DFT results

HSE06+D3(BJ)//r2SCAN+rVV10 predicts that Cu2 supported on H-capped Si(111), with a single H atom per top-layer Si atom (minimum-energy configuration found, non-reacted with the surface) (remark: the same calculation in r2SCAN+rVV10 missed its lab check; an atom lies within the surface; includes the cost of raising sunken adatoms to the surface; rests on an intact structure that is metastable against reacting with the surface) has an energy gain per atom on clustering of isolated adatoms (positive if clustering is favorable) of -0.05 eV and an E_detach (one atom to an isolated adatom) of -0.10 eV.
r2SCAN+rVV10 gives Ta4 cluster adsorbed on clean TiN(100) (minimum-energy configuration found, non-reacted with the surface) (remark: this method missed its lab check; the program warned about an electronic state) an energy gain per atom on clustering of isolated adatoms (positive if clustering is favorable) of 2.19 eV, an E_detach (one atom to an isolated adatom) of 4.00 eV, an excess energy per atom relative to the bulk metal of 1.93 eV, an average energy per atom needed to remove all atoms of the cluster from the surface to vacuum as free atoms of 6.37 eV and an energy cost of dividing into two surface-bound clusters with 2 and 2 atoms of 3.79 eV.
RPBE gives Co_2/c-TaN(100) (clean surface, distorted cubic substrate) (minimum-energy configuration found, non-reacted with the surface) (remark: the same calculation in r2SCAN+rVV10 missed its lab check; a soft, vacancy-free slab, unlike the real crystal) an energy gain per atom on clustering of isolated adatoms (positive if clustering is favorable) of 0.32 eV, an E_detach (one atom to an isolated adatom) of 0.63 eV, an excess energy per atom relative to the bulk metal of 1.52 eV and an average energy per atom needed to remove all atoms of the cluster from the surface to vacuum as free atoms of 2.83 eV.
rev-vdW-DF2 predicts that molybdenum cluster (6 atoms) on SiO₂ (α-cristobalite, (101) surface, 4.9 Si-H per nm²) (minimum-energy configuration found, non-reacted with the surface) (remark: the same calculation in r2SCAN+rVV10 missed its lab check; rests on an intact structure that is metastable against reacting with the surface) has an energy gain per atom on clustering of isolated adatoms (positive if clustering is favorable) of 3.52 eV, an E_detach (one atom to an isolated adatom) of 4.12 eV, an excess energy per atom relative to the bulk metal of 3.03 eV, an average energy per atom needed to remove all atoms of the cluster from the surface to vacuum as free atoms of 3.73 eV and an energy cost of dividing into two surface-bound clusters with 4 and 2 atoms of 4.60 eV.